formula, symmetry, system, method, remark, ΔE_sub [eV]
Cu1 In1 S2, "P6_3/mmc, hexagonal", "zinc replacing copper, 1 of 8 replaced", PBE, -, 0.3
Al1 As5 Ga2 In2, "Cm, monoclinic", "cadmium replacing indium (site 1 of 2), 1 of 6 replaced", LDA, doubtful: it includes the strain energy of another functional's geometry, 0.7
Cu1 Ge2 Pd1 Si2, "R3m, rhombohedral", "indium replacing silicon (10-fold site), 1 of 8 replaced", PET-MAD-S 1.6 (machine-learned potential), -, -0.6
Ge1 Sb2 Se1 Te3, "R3m, rhombohedral", "arsenic replacing selenium, biaxially strained by -1.5% in the ordered crystal's own (0001) plane, 1 out of 4", LDA, doubtful: it includes the strain energy of another functional's geometry, 0.5
Hf1 Nb3 O8, "Immm, orthorhombic", "fluorine replacing oxygen (site 3 of 5), 1 of 16 replaced", optB88-vdW, doubtful: it includes the strain energy of another functional's geometry, 0.3
ordered Zr0.5Ti0.5Cu, "Cm, monoclinic", "silver replacing copper (site 1 of 3), 1 of 12 replaced", PET-OMat-S (machine-learned potential), doubtful: it relaxed to a cell whose proportions differ from the given one's by over 8%, 0.5
Ga1 In1 N4 Sc2, "P2_1/m, monoclinic", "lead replacing gallium, 1 of 4 replaced", r2SCAN, doubtful: it includes the strain energy of another functional's geometry, 3.8
Ge6Si, C2/m, "As substituting for Ge (site 4 of 6), 1 in 36", PBE, -, 0.4
zinc-blende AlAs, F-43m, "Te substituting for As, 1 in 16", PBEsol, -, 1.1
YSc4N5, R-3m, "C substituting for N (site 2 of 3), 1 in 15", MACE-MPA-0 (machine-learned potential), -, 3.4
In1 S1 Sb1 Te2, "R3m, rhombohedral", "phosphorus replacing tellurium (next to 3 Sb), 1 of 14 replaced", r²SCAN+D3(BJ), -, 0.8
Al3 B5 N8, "Cm, monoclinic", "germanium replacing aluminum (site 1 of 3), 1 of 6 replaced", PBE, doubtful: it includes the strain energy of another functional's geometry, 4.6
ordered W0.5Mo0.5Te2, "P-6m2, hexagonal", "arsenic replacing tellurium (next to 3 W), 1 of 16 replaced", PBE+rVV10L, doubtful: it includes the strain energy of another functional's geometry, 0.6
In4 S1 Se2 Te1, "P3m1, trigonal", "tin replacing indium (site 2 of 4), 1 of 16 replaced", PBE+D3(BJ), -, 1.0
tetragonal ZrO2, -, "titanium replacing zirconium, 1 of 8 replaced", PBEsol, -, 1.4
C1 Ge1, "Cm, monoclinic", "indium replacing germanium (site 5 of 5), 1 of 15 replaced", PBEsol, doubtful: it relaxed to a cell whose proportions differ from the given one's by over 8%, 2.4
Ge2SiC, R3m, "Al substituting for Si, 1 in 7", LDA, -, 0.4
ordered Ta0.25Nb0.75N, "P-6m2, hexagonal", "sulfur replacing nitrogen (next to 6 Nb), 1 of 16 replaced", vdW-DF-cx, doubtful: it includes the strain energy of another functional's geometry, 2.5
Al2 Ga4 N5 P1, "P3m1, trigonal", "tin replacing aluminum (next to 4 N), 1 of 8 replaced", r2SCAN, -, 4.8
SbNbS4, P-6m2, "Mo substituting for Nb, 1 in 4", PBE+D3(BJ), -, 0.8
ordered SnS1.5Se0.5, "Ima2, orthorhombic", "gallium replacing tin (next to 4 S and 2 Se), 1 of 8 replaced", RPBE, doubtful: it includes the strain energy of another functional's geometry, 0.6
Al5 Ga1 P4 Sb2, "P1, triclinic", "germanium replacing antimony (next to 4 Al), 1 of 4 replaced", PET-MAD-S 1.6 (machine-learned potential), -, 0.7
As1 Ga3 Sb2, "P3m1, trigonal", "cadmium replacing gallium (next to 1 As and 3 Sb), 1 of 12 replaced", revPBE, doubtful: it includes the strain energy of another functional's geometry, 0.8
Au1 Ge2 Sb1 Te5, "P3m1, trigonal", "arsenic replacing tellurium (next to 6 Ge), 1 of 20 replaced", r2SCAN, doubtful: it includes the strain energy of another functional's geometry, 0.4
Sn3Ge3N8, P-6, "C substituting for N (next to 3 Sn), 1 in 16", MACE-MPA-0 (machine-learned potential), -, 2.0
TaC, P63mc, "P substituting for C (site 1 of 2), 1 in 16", r2SCAN, doubtful, 1.0
Ga1 Se1 Te1 Tl1, "R3m, rhombohedral", "bromine replacing tellurium, 1 of 7 replaced", r²SCAN+rVV10, doubtful: it includes the strain energy of another functional's geometry, 0.5
Ga1 P6 Sb1, "R3m, rhombohedral", "lead replacing gallium, biaxially strained by +2% in the ordered crystal's own (0001) plane, 1 out of 4", PET-OMat-S (machine-learned potential), -, 0.0
Br1 Sb1 Se1, "Pnma, orthorhombic", "iodine replacing bromine, 1 of 8 replaced", PBEsol, -, 0.3
As2 Ga1 In2 Sb1, "P3m1, trigonal", "mercury replacing gallium (next to 3 As and 1 Sb), 1 of 6 replaced", LDA, doubtful: it includes the strain energy of another functional's geometry, 0.5
stishovite (SiO2), P42/mnm, "F substituting for O, 1 in 16", LDA, doubtful: it includes the strain energy of another functional's geometry, 4.9
SiGe, I-4m2, "C substituting for Ge (next to 2 Ge and 2 Si), under -0.8% of biaxial strain in the (001) plane, 1 in 15", PBEsol, -, 1.4